r2SCAN predicts that NbC (space group Fm-3m) (under [111] uniaxial tensile stress) (remark: past the first instability in r2SCAN) has a strain energy (at 12.5% tensile strain) of 225.1 meV/atom, a strain energy (at 15% tensile strain) of 315.4 meV/atom, a strain energy (at 17.5% tensile strain) of 417.0 meV/atom, a strain energy (at 20% tensile strain) of 527.7 meV/atom, a strain energy (at 22.5% tensile strain) of 645.1 meV/atom and a strain energy (at 25% tensile strain) of 767.0 meV/atom. r2SCAN on HSE06 geometries predicts that a S-for-O substitution in beta-Ga2O3 (space group C2/m) (charge +1, spin 1/2, on the O site with 3 Ga at a mean 1.91 Å, about C1 symmetry, nucleus: O with 3 Ga at 1.87 to 2.06 Å, 2.54 Å from the atom with the most spin) (remark: this charge is never the stable one) has a quadrupole coupling eQVzz/h of ¹⁷O of 3.67 MHz and a net spin on the atom (in its Voronoi cell) of 0.260 electrons. HSE06 predicts that aluminum vacancy (V_Al) in the vicinity of the Al2O3/Al0.25Ga0.75N(0001) interface (3.4 Å into the Al0.25Ga0.75N from interface 1 (Ga-face (0001) Al0.25Ga0.75N against Al2O3), site bonded to 4 N) (remark: one site in one model; a metastable level; the defect moves or rebonds away from this site; this method missed its lab check; includes rebonding) has a vertical level above valence band of Al0.25Ga0.75N (charge +3 to +2) of 2.09 eV, a relaxation energy after the vertical transition (charge +3 to +2) of 1.19 eV, a vertical level above valence band of Al0.25Ga0.75N (charge +2 to +3) of 0.00 eV, a relaxation energy after the vertical transition (charge +2 to +3) of 0.90 eV and a mass-weighted displacement ΔQ between the charge states (+3/+2) of 6.8 amu^½ Å. r2SCAN gives grain-boundary diffusion of Al along the (11-21)[1-100] symmetric tilt boundary of hcp Ru (remark: this method missed its lab check) an activation energy including any defect formation (along [1-100]) of 3.19 eV, an activation energy including any defect formation (along [11-2-6]) of 3.19 eV, an activation energy in the easiest direction minus the bulk's of -1.56 eV and an activation energy in the easiest direction minus the bulk's, plus the segregation energy of -2.14 eV. r2SCAN+rVV10 gives the etch step (*Si)GeF3 + *Ge-F → *Si + *Ge + GeF4(g) (GeF4 leaving, with a neighbour's F; once the site has reacted with 2 F2) on (2×1)-reconstructed Si0.5Ge0.5(100) surface with each dimer atom terminated by one fluorine atom (at the Ge that starts bonded to F at 1.70, F at 1.76, F at 1.76, F at 2.27 and Si at 2.37 Å, whose 2.37 Å bond breaks, 1.22 nm² cell) (remark: may include the relief of strain in an etched pit; one random arrangement of the alloy) a zero-point correction to the reaction energy (to the separated products) of -0.05 eV. LAK on r2SCAN geometries predicts that an O atom (bonded to 1 In and 3 Zn; 3.19 Å from the defect) at an O vacancy holding two H (charge +2; as one H on metal and a hydroxyl; the missing O was bonded to 2 In and 2 Zn; nearest metals Zn at 1.9 Å, In at 2.4 Å, Zn at 2.7 Å, In at 2.7 Å and Zn at 3.1 Å) in non-crystalline In-Zn oxide of metal composition In:Zn = 1:2 (remark: such values missed their lab check; a learned potential made the glass) has a quadrupole coupling C_Q of ¹⁷O of -2.82 MHz. optB86b-vdW on r2SCAN geometries predicts that a Ca-for-Ta substitution in TaN (space group P-6m2) (remark: not checked against measurements; a structure wasn't relaxed in its final electronic state) has a solution energy (against bulk Ca and bulk Ta) of 2.60 eV. PBE0-D3(BJ)/SMD//B3LYP-D4 gives the aqueous-phase reaction SiF3-SiF3 + OH⁻ (Si–Si cleavage, Si cluster model) (3 added explicit waters, c(etchant) = 1 mol/L, along the associative path) (remark: this method missed its lab check; the change with temperature is unreliable) a log10 of the Eyring rate per bond in s⁻¹ (80 °C, 1 mol/L of etchant) of 4.4. r2SCAN+rVV10 predicts that the reaction In-O + HBr → In-Br + H-O of one molecule with one In-O bond in glassy In2O3 (local geometry of one bond selected for a low transition state: length 2.06 Å, In–O–In angles involving it 119° and 122°, 5 O nearest neighbours at the attacked In, 3 In at the leaving O) (remark: a learned potential made the glass; other bonds change too; the molecule falls apart with no barrier; the attacked bond doesn't fully break; includes a lasting rearrangement of the glass) has a zero-point correction to the reaction energy (from the free gas and the empty glass) of 0.17 eV. r2SCAN+rVV10 on rescaled rev-vdW-DF2 geometries predicts that Mg in place of one Si atom 5.6 Å below the Si-terminated ZrSi2(021) surface (axes c < a < b) (remark: the same calculation in rev-vdW-DF2 missed its lab check on pure metals) has a substitution energy (Mg taken from solid Mg, Si returned to solid Si) of 1.46 eV. r2SCAN with HSE06 band edges predicts that Cr on Mg's site in MgZnO2 (space group Pmc21) (an ordered alloy) (remark: this method missed its lab check on levels) has a zero phonon line (hole capture at charge +1) of 2.16 eV, a relaxation energy (hole capture at charge +1) of 1.18 eV, a mean phonon energy (hole capture at charge +1) of 66 meV, a lower bound on the Huang Rhys factor (hole capture at charge +1) of 17.9, a classical barrier to nonradiative capture (hole capture at charge +1) of 0.21 eV and an emission width at 300 K (hole capture at charge +1) of 0.71 eV. HSE06-D3(BJ)//r2SCAN+rVV10 predicts that the etch step (*Ge)(*GeH)2GeH + N2O(g) → (*GeH)2GeH-O-*Ge + N2(g) (N2O inserting O into the Ge-Ge back bond) on Ge(110), with one H on each top Ge atom (1.36 nm² cell) (remark: its k-points omit Γ, so the gap may be too wide) has a calculated gap of the thin slab with its surface states (before the step) of 2.47 eV, a highest occupied level of the slab (before the step, relative to vacuum) of -5.15 eV, a lowest unoccupied level of the slab (before the step, relative to vacuum) of -2.68 eV, a calculated gap of the thin slab with its surface states (at the transition state) of 0.87 eV, a calculated gap of the thin slab with its surface states (after the step, with any gaseous product gone) of 2.51 eV and a highest occupied level of the slab (after the step, with any gaseous product gone, relative to vacuum) of -5.16 eV. RPBE//rev-vdW-DF2 predicts that SiH2Cl on Cp-covered CoSi(100) (mixed Co/Si termination, initially 1.9 Cp ligands per nm²) (slab cell with a surface area of 1.56 nm²) (remark: the same calculation in rev-vdW-DF2 missed its lab check on clean surfaces; the clean surface's cell may differ in width) has a change in adsorption energy from the clean surface (positive if weaker) of -0.04 eV. HSE06 gives substitutional F at the O site in a-InGaZnO with In:Ga:Zn = 1:2:1 (O site with d(O–Ga) = 1.84 Å, d(O–Zn) = 1.92 Å, d(O–In) = 2.10 Å in the defect-free cell) (remark: a learned potential made the glass; not checked against measurements; one site in one model; one of its charges may have a lower form; includes a lasting rearrangement of the glass) a transition level below conduction band (+1/-1) of -0.61 eV. TASK gives an O vacancy near the interface of Hf0.5Zr0.5O2/SiO2 on the Si(001) substrate (lower Si(001)/a-SiO2 interface (interface 4), 1.0 Å into the a-SiO2, site bonded to 2 Si) (remark: one site in one model; one charge is only metastable; the same calculation in HSE06 missed its lab check) a transition level above valence band of Si (+1/0) of -1.67 eV. r2SCAN gives C diffusion along the coincidence interface of Cu(001) with TiN(001) (coincidence-site match of 13:9 surface cells, θ = 33.7°, TiN strain 1.5%, 1.5%) (remark: this method missed its lab check; an idealized interface) an energy of the substitutional C above the most stable state of C there of 0.21 eV and an energy of the interstitial C above the most stable state of C there of 0.00 eV. RPBE predicts that a single Ti adatom on bare C54-TiSi2(001) (remark: the same calculation in r2SCAN+rVV10 missed its lab check on metal adatoms; the adatom is only metastable, as it can enter the surface; a lower site may have been missed; the adatom is metastable, as it's lower once it enters or rearranges the surface; the thin slab distorts; the surface is metastable, as it has a lower form) has an adsorption energy from the free atom (negative if bound) of -3.837 eV. r2SCAN+rVV10//rev-vdW-DF2 gives MoO2Cl2* + H* → MoO2Cl* + HCl* on Si-terminated Mo3Si(110) with a H precoverage of 14.8 per nm² (slab cell with a surface area of 1.35 nm²) (remark: the same calculation in rev-vdW-DF2 missed its lab check on clean surfaces' barriers; the layer rearranges into a higher form than its reference, and a lower one may exist; an adsorbed state may be short-lived) an activation barrier from the separately adsorbed reactants of 1.07 eV. r2SCAN predicts that an O atom (bonded to 1 In, 1 Ga and 2 Zn; 3.54 Å from the defect) at interstitial H (charge -1; as a hydroxyl; nearest metals In at 2.7 Å, Zn at 2.7 Å, Zn at 2.7 Å, Ga at 2.9 Å and Zn at 3.0 Å) in amorphous oxide with a metal composition of In:Ga:Zn = 2:1:2 (remark: not checked against measurements; a learned potential made the glass; metals trap two of the electrons, and in HSE06 such forms are almost never as stable as charge +1; includes a lasting rearrangement of the glass; without the cell's charged background, about 0.2 eV higher per unit of positive charge; with the core hole its sign may differ) has an initial-state O 1s binding-energy shift (relative to its element's mean in the defect-free film) of 0.25 eV and an initial-state O 1s binding-energy shift (relative to the same atom without the defect) of -0.24 eV. ωB97X-D3(BJ) gives the silylation channel of the gas-phase SnCl4 + Si2Cl6 reaction leading to Sn(SiCl3)Cl3 + SiCl4 a reaction entropy at 298 K and 1 bar of 5.9 J/(mol K) and a zero-point contribution to the reaction enthalpy of 0.3 kJ/mol. RPBE gives C at a vacancy of Au near Au on Al's site in AuAl (space group P21/m) (replacing one 2e Al atom whose nearest neighbor is Au at 2.61 Å, cell with β = 92°) (remark: not checked against measurements; a lower pair with a displaced host atom isn't counted; may depend on the cell's size) a formation energy relative to that of C's most stable site (extreme Au-rich limit, where a native defect costs no energy) of 0.05 eV, a formation energy relative to that of C's most stable site (extreme Al-rich limit, where a native defect costs no energy) of 1.77 eV and a formation energy relative to that of C's most stable site (chemical potentials midway between their two extremes) of 0.91 eV. HSE06 gives a Ga atom (bonded to 1 H at 1.72 Å, 2 O at 1.95 to 2.03 Å and 2 Sb at 2.72 Å; 0.9 Å into the GaSb from the interface) in a stack of Al2O3 on gallium-terminated (001) GaSb (remark: one small model of the interface) an intrinsic-atomic-orbital (IAO) charge of Ga (ground state) of 0.48 e. r2SCAN gives an O atom (bonded to 2 In and 1 Ga; 2.86 Å from the defect) at interstitial H (charge -1; as a hydroxyl; nearest metals In at 2.4 Å, In at 2.7 Å, In at 2.7 Å, In at 3.0 Å and Ga at 3.2 Å) in amorphous oxide with a metal composition of In:Ga:Zn = 3:1:1 (remark: not checked against measurements; a learned potential made the glass; the structure isn't a minimum in HSE06; it may ionize in a larger cell; metals trap two of the electrons, and in HSE06 such forms are almost never as stable as charge +1; without the cell's charged background, about 0.2 eV higher per unit of positive charge; with the core hole its sign may differ) an initial-state O 1s binding-energy shift (relative to its element's mean in the defect-free film) of 0.03 eV and an initial-state O 1s binding-energy shift (relative to the same atom without the defect) of 0.07 eV. r2SCAN+rVV10 with PBEsol's Born charges and ε∞ gives perovskite SrZrO3 with 1 Zn and 2 Ta both substituting for Zr per 8 formula units (lowest-energy arrangement found, stress-free, space group P-1, pseudocubic axes with a ≤ b ≤ c, single domain at 0 K, clamped strain) (remark: this method missed its lab check) a mean static permittivity of 38.8, a static permittivity along a of 36.7, a static permittivity along b of 39.8 and a static permittivity along c of 39.8.